DFT results

surface obtained by adding 13.5 F atoms per nm² to pristine Si(100) with tilted dimers in p(2×2) order, one impact of a neutral 25 eV Xe atom, 0° incidence, line of flight 0.72 Å from F located 1.0 Å above the top and 1.81 Å from Si located 0.2 Å under the top, surface temperature 0 K by r2SCAN molecular dynamics (remark: not checked against measurements; the total energy wasn't well conserved; one trajectory, not a mean) -> Xe kinetic energy after reflection 2.10 eV, E_f/Ei of the scattered Xe 8.4 %